PBEsol on HSE06 bands+SOC gives wurtzite AlAs in P63mc (-2.4% uniaxial strain along [0001]) (remark: doubtful) a hole mobility along the stress direction at 300 K of 481.1 cm²/Vs and a 300 K mobility of holes averaged over directions perpendicular to the stress of 153.2 cm²/Vs. Experimentally, unstrained AlAs (F-43m) has a hole mobility of 105 cm²/(V s) (300 K).

PBEsol on HSE06 bands+SOC gives wurtzite boron phosphide (-1.6% uniaxial strain along [11-20]) a hole mobility along the stress direction at 300 K of 5733 cm²/Vs. Experimentally, unstrained BP (zincblende, F-43m) has a hole mobility of 500 cm²/(V s) (300 K, heavy holes).

PBEsol on HSE06 bands+SOC predicts that AlGaP₂ in P3m1, #156 (+3% uniaxial strain along [11-20]) (remark: doubtful) has a hole mobility along the stress direction at 300 K of 148.8 cm²/Vs.